Calculated properties

DFT (r2SCAN) run on Y6CO2N2 (C2/m) finished: resistivity times mean free path along worst axis = 32.9 ×10⁻¹⁶ Ω m²
DFT (r2SCAN) run on Sr₂Pt₃AgGa₄ (P4̄m2) finished: resistivity times mean free path along worst axis = 30.6 ×10⁻¹⁶ Ω m²
DFT (r2SCAN) run on La₃Fe₂Si₄ (C2/m) finished: resistivity times mean free path along worst axis = 82.3 ×10⁻¹⁶ Ω m²
DFT (r2SCAN) run on RhPtSb₄ (P2₁/c) finished: resistivity times mean free path along worst axis = 23.4 ×10⁻¹⁶ Ω m²
DFT (r2SCAN) run on Co₃Sn₄ (R3̄m) finished: resistivity times mean free path along worst axis = 243 ×10⁻¹⁶ Ω m²
DFT (r2SCAN) run on Mg₃PtIn (Pmmn) finished: resistivity times mean free path along worst axis = 14.2 ×10⁻¹⁶ Ω m²
DFT (r2SCAN) run on Sc₃MgN (Pm) finished: resistivity times mean free path along worst axis = 81.2 ×10⁻¹⁶ Ω m², spin polarisation of current = -41 %
DFT (r2SCAN) run on Sm₂Co₁₇H₃ (R3̄m) finished: resistivity times mean free path along worst axis = 21.6 ×10⁻¹⁶ Ω m², spin polarisation of current = 79 %
DFT (r2SCAN) run on Y2AlSnC (P4/mmm) finished: resistivity times mean free path along worst axis = 21.5 ×10⁻¹⁶ Ω m²
DFT (r2SCAN) run on LaScNi4Ga2 (P-6m2) finished: resistivity times mean free path along worst axis = 27.9 ×10⁻¹⁶ Ω m²
r2SCAN+rVV10 run on NdScSb (I4/mmm) finished: resistivity times mean free path along worst axis = 75.4 ×10⁻¹⁶ Ω m²
DFT (r2SCAN) run on La₆SbO₁₂ (R3̄) finished: resistivity times mean free path along worst axis = 127 ×10⁻¹⁶ Ω m², spin polarisation of current = -99 %
r2SCAN+rVV10 run on Nb₂PTe₂ (R3̄m) finished: resistivity times mean free path along worst axis = 170 ×10⁻¹⁶ Ω m²
r2SCAN+rVV10 run on AgAu2GaTe4 (I-42m) finished: resistivity times mean free path along worst axis = 26.7 ×10⁻¹⁶ Ω m²
DFT (r2SCAN) run on Sr₂ZnGa₇ (P4̄m2) finished: resistivity times mean free path along worst axis = 50.5 ×10⁻¹⁶ Ω m²
DFT (r2SCAN) run on BiRhTiO₆ (P312) finished: resistivity times mean free path along worst axis = 78.2 ×10⁻¹⁶ Ω m²
DFT (r2SCAN) run on Mg3VIr4 (P4/mmm) finished: resistivity times mean free path along worst axis = 19.0 ×10⁻¹⁶ Ω m²
DFT (r2SCAN) run on La2Ag3Ga4Al (P-4m2) finished: resistivity times mean free path along worst axis = 27.6 ×10⁻¹⁶ Ω m²
DFT (r2SCAN) run on HfTaB₄ (P6/mmm) finished: resistivity times mean free path along worst axis = 9.86 ×10⁻¹⁶ Ω m²
DFT (r2SCAN) run on Nb5MoMn4 (P4/mmm) finished: resistivity times mean free path along worst axis = 17.8 ×10⁻¹⁶ Ω m²
DFT (r2SCAN) run on ScMg₄Zn₅ (P4/mmm) finished: resistivity times mean free path along worst axis = 12.9 ×10⁻¹⁶ Ω m², spin polarisation of current = -8 %
DFT (r2SCAN) run on Zr2RhPt3Si4 (P-4m2) finished: resistivity times mean free path along worst axis = 70.1 ×10⁻¹⁶ Ω m²
DFT (r2SCAN) run on ScHf₄In (Cmmm) finished: resistivity times mean free path along worst axis = 28.0 ×10⁻¹⁶ Ω m², spin polarisation of current = 11 %
DFT (r2SCAN) run on Sr₂Au₃Ge₅ (Ibam) finished: resistivity times mean free path along worst axis = 42.9 ×10⁻¹⁶ Ω m²